DFT results

Crystal; Symmetry; Functional; Remark; Total magnetic moment per atom [Bohr magnetons per atom]
LaF; P-3; DFT-r2SCAN; the magnetic order is undecided; 0.00
lanthanum tin silicide LaSn3Si3; P-1, triclinic; DFT-r2SCAN; -; 0.00
F2 Ru3 Se5; Pca21, orthorhombic; r²SCAN+rVV10; -; 0.00
As1 Se2; P21, monoclinic; DFT-r2SCAN; -; 0.00
Hf3In2Ga intermetallic; I4mm, tetragonal; DFT-r2SCAN; the magnetic order is undecided; 0.03
LaTiAs2; P-3m1; r²SCAN+rVV10; -; 0.00
NiAs-type VTe; P63/mmc; HSE06+D3; -; 0.00
tantalum nickel iridium selenide Ta2Ni4Ir3Se; I4/mmm, tetragonal; r²SCAN+rVV10; -; 0.00
FeCoPd2Pt2 intermetallic; Amm2, orthorhombic; DFT-r2SCAN; -; 1.11
Y4AgGa3; Imma; DFT-r2SCAN; the magnetic order is undecided; 0.05
silver cadmium tin telluride Ag2CdSnTe4; P-42m, tetragonal; DFT-r2SCAN; -; 0.00
TbV4Fe8 intermetallic; I4/mmm, tetragonal; DFT-r2SCAN; 4f moments left out; 0.85
potassium magnesium silicide K6MgSi8; I-42m, tetragonal; DFT-r2SCAN; -; 0.00
K3 Na2 P3 Si1; Cmce, orthorhombic; LAK; -; 0.00
N2 Ni1 Si1; Pna21, orthorhombic; DFT-r2SCAN; -; 0.00
strontium magnesium antimonide SrMg2Sb2; P-3m1, trigonal; DFT-r2SCAN; -; 0.00
yttrium platinum zirconium oxide Y2PtZrO6; C2/m, monoclinic; DFT-r2SCAN; -; 0.00
As2 Be1 Ge1; I-42d, tetragonal; r²SCAN+rVV10; -; 0.00
Ti3S4F; C2/m; r²SCAN+rVV10; -; 0.07
Co2AlGe; Fm-3m; DFT-r2SCAN; -; 0.34
W4Tc intermetallic; R-3m, rhombohedral; DFT-r2SCAN; -; 0.00
manganese gold silicide MnAuSi2; P21/m, monoclinic; DFT-r2SCAN; -; 0.00
Na2InBi; Fm-3m; r²SCAN+rVV10; -; 0.00
VCrGaN; Pmma; DFT-r2SCAN; -; 0.00
chromium antimonide Cr3Sb; Pm-3n, cubic; DFT-r2SCAN; -; 0.00
SrCu2RhN3; Pmm2; DFT-r2SCAN; -; 0.00
magnesium nickel oxide MgNiO2; Pnnm, orthorhombic; r²SCAN+U; -; 0.00
actinium cobalt oxide AcCoO3; Pm-3m, cubic; r²SCAN+U; -; 0.40
Th3Ga2S2; Immm; DFT-r2SCAN; -; 0.00
vanadium tungsten germanide V8WGe; C2/m, monoclinic; DFT-r2SCAN; -; 0.00
strontium hafnium tin sulfide SrHfSnS5; C2/m, monoclinic; DFT-r2SCAN; -; 0.00
gamma′-Ni4N; -; DFT-r2SCAN; -; 0.17